First-principles data

Calculations on ScHf3As4 [I4/mmm] with DFT (r2SCAN) yield an energy of formation of -1.22 eV per atom.
Calculations on rhombohedral Rb2GeTeO6 [R3] with DFT (r2SCAN) yield an energy of formation of -1.60 eV per atom.
Calculations on tetragonal K8CaPo6 [I-42m] with r2SCAN+rVV10 yield an energy of formation of -1.10 eV per atom.
With DFT (r2SCAN), we obtain for tetragonal Mg2VCo5B2 [P4/mbm] an energy of formation of -0.14 eV per atom.
With DFT (r2SCAN), we obtain for monoclinic AgBiF5 [C2/c] an energy of formation of -2.00 eV per atom.
Calculations on Cu3O2F2 [P21/c] with DFT (r2SCAN) yield an energy of formation of -1.19 eV per atom.
Calculations on monoclinic HfNb6Mo2 [C2/m] with DFT (r2SCAN) yield an energy of formation of -0.05 eV per atom.
Calculations on tetragonal AuAl5Te8 [P-42m] with r2SCAN+rVV10 yield an energy of formation of -0.46 eV per atom.
Calculations on orthorhombic Ta3Ru4Zn [Pmmm] with DFT (r2SCAN) yield an energy of formation of -0.43 eV per atom.
With DFT (r2SCAN), we obtain for monoclinic MnVS3 [P21/m] an energy of formation of -1.04 eV per atom.
With DFT (r2SCAN), we obtain for triclinic Cs2GeP4O13 [P-1] an energy of formation of -2.33 eV per atom.
Calculations on Au4Bi [Imma] with DFT (r2SCAN) yield an energy of formation of 0.08 eV per atom.
Calculations on tetragonal TiNi4Pt3 [I4/mmm] with DFT (r2SCAN) yield an energy of formation of -0.37 eV per atom.
With DFT (r2SCAN), we obtain for 6H-perovskite Ba3TiIr2O9 an energy of formation of -2.38 eV per atom.
With DFT (r2SCAN), we obtain for Pt2Mo-type VNi2 [Immm] an energy of formation of -0.23 eV per atom.
Calculations on orthorhombic Pt2Ge3 [Pnma] with DFT (r2SCAN) yield an energy of formation of -0.41 eV per atom.
With DFT (r2SCAN), we obtain for V2Ru5Ir [Cm] an energy of formation of -0.24 eV per atom.
With r2SCAN+U+rVV10, we obtain for CoSb2O3I2 [P-1] an energy of formation of -1.09 eV per atom.
With r2SCAN+U, we obtain for triclinic Tl3UCl7 [P1] an energy of formation of -1.61 eV per atom.
Calculations on monoclinic Cs2SrCu2I6 [C2/m] with r2SCAN+rVV10 yield an energy of formation of -1.20 eV per atom.
Calculations on monoclinic Sn4Te2SeS [P2/m] with r2SCAN+rVV10 yield an energy of formation of -0.34 eV per atom.
With DFT (r2SCAN), we obtain for hexagonal Pd6Sb2Se [P-62m] an energy of formation of -0.32 eV per atom.
Calculations on monoclinic La3Au4Zn2 [C2/m] with DFT (r2SCAN) yield an energy of formation of -0.80 eV per atom.
With DFT (r2SCAN), we obtain for tetragonal HfAu [P4/nmm] an energy of formation of -0.58 eV per atom.